First-principles data

Compound; Space group; Case; Functional; Remark; Result
tetragonal Ge5SiN8; I-4; under biaxial strain of +1% in the (001) plane; PET-OMat-S (machine-learned potential); -; "strain energy 1.922 meV/atom; average in-plane stress (tensile positive) 2.722 GPa"
monoclinic TaPb2LaO6; C2/m; under biaxial strain of +1.2% in the (001) plane; MACE-MPA-0 (machine-learned potential); -; "strain energy 1.816 meV/atom; average in-plane stress (tensile positive) 1.502 GPa"
hexagonal chromium disilicide; P6422; under biaxial strain of -1.5% in the (0001) plane; PBE; -; "strain energy 7.681 meV/atom; average in-plane stress (tensile positive) -6.761 GPa"
Cd2SeTe; R3m; +2% biaxial strain in the (0001) plane; revPBE+D3(BJ); -; "strain energy 5.563 meV/atom; average in-plane stress (tensile positive) 1.399 GPa"
rhombohedral bismuth iron oxide; -; under biaxial strain of +2.4% in the (0001) plane; SevenNet-0 (machine-learned potential); -; "strain energy 10.11 meV/atom; average in-plane stress (tensile positive) 5.211 GPa"
monoclinic Sn2Ge3Si3; Cm; +1% uniaxial deformation along [100]; PBEsol; -; "strain energy 0.899 meV/atom; axial stress under uniaxial loading (tensile positive) 1.258 GPa"
Li8PbO6; R-3; -0.8% uniaxial strain along [0001]; SevenNet-0+D3(BJ) (machine-learned potential); -; "strain energy 0.235 meV/atom; axial stress under uniaxial loading (tensile positive) -1.020 GPa"
GeSb2SeTe3; -; sheet, +1% uniaxial strain along a shortest lattice vector; PBEsol; -; "strain energy 0.467 meV/atom; uniaxial stress as force per unit width (positive for tension) 0.883 N/m"
In5PAs4; I-4m2; +3% uniaxial strain along [110], other dimensions held; LDA; -; "strain energy 6.411 meV/atom; axial stress under uniaxial loading (tensile positive) 2.510 GPa"
monoclinic Ga2In3N5; Cm; +1.5% axial strain along [010] at fixed cross-section; GFN1-xTB (tight binding); -; "strain energy 1.459 meV/atom; axial stress under uniaxial loading (tensile positive) 2.011 GPa"
monoclinic Sn3Sb2Te6; C2/m; under biaxial strain of +1% in the (010) plane; PET-OMAD-S (machine-learned potential); -; "strain energy 1.876 meV/atom; average in-plane stress (tensile positive) 0.941 GPa"
monoclinic FeKTe2; C2/c; under biaxial strain of +1.5% in the (010) plane; PBE+U; doubtful: it includes the strain energy of another functional's geometry; strain energy -6.976 meV/atom
rutile-type zirconium(IV) oxide; -; under biaxial strain of -2.4% in the (100) plane; PBE; -; "strain energy 13.91 meV/atom; average in-plane stress (tensile positive) -6.912 GPa"
GaAlN2; P3m1; +1% biaxial strain in the (0001) plane; PET-OMAD-S+D3(BJ) (machine-learned potential); -; "strain energy 2.870 meV/atom; average in-plane stress (tensile positive) 4.228 GPa"
monoclinic Sc2YLaO6; Cm; +1.5% uniaxial deformation along [100]; PBEsol; -; "strain energy 1.017 meV/atom; axial stress under uniaxial loading (tensile positive) 1.854 GPa"
orthorhombic PtTi2Ba4O10; Cmce; +3% axial strain along [010] at fixed cross-section; PBEsol; -; "strain energy 6.166 meV/atom; axial stress under uniaxial loading (tensile positive) 4.224 GPa"
CdHgO2; P4/mmm; +2.25% uniaxial strain along [100], other dimensions held; SevenNet-l3i5 (machine-learned potential); -; "strain energy 3.407 meV/atom; axial stress under uniaxial loading (tensile positive) 3.315 GPa"
BaPbZr2O6; Pmm2; +3% biaxial strain in the (001) plane; LDA; -; "strain energy 22.46 meV/atom; average in-plane stress (tensile positive) 8.336 GPa"
tetragonal Zr4HfO10; I4/mmm; under biaxial strain of -1.5% in the (001) plane; SevenNet-l3i5+D3(BJ) (machine-learned potential); -; "strain energy 7.272 meV/atom; average in-plane stress (tensile positive) -6.722 GPa"
monoclinic Nb4AsP3; C2; -2% uniaxial deformation along [010]; PBE; -; "strain energy 4.326 meV/atom; axial stress under uniaxial loading (tensile positive) -4.107 GPa"
monoclinic Bi2Na3; C2/c; +2.4% axial strain along [100] at fixed cross-section; PBEsol; -; "strain energy 1.778 meV/atom; axial stress under uniaxial loading (tensile positive) 0.920 GPa"
HfSSe; -; 2D sheet, +0.5% in-plane biaxial strain; PET-MAD-S 1.6 (machine-learned potential); -; "strain energy 0.540 meV/atom; mean in-plane stress (σ_xx + σ_yy)/2 (negative in compression) 0.430 N/m"
monoclinic titanium orthosilicate; P2; +1.5% uniaxial deformation along [001]; PBEsol; -; "strain energy 0.466 meV/atom; axial stress under uniaxial loading (tensile positive) 0.627 GPa"
Sb2S3; R-3m; -1.5% biaxial strain in the (0001) plane; r²SCAN0+D4; doubtful: it includes the strain energy of another functional's geometry; strain energy 1.551 meV/atom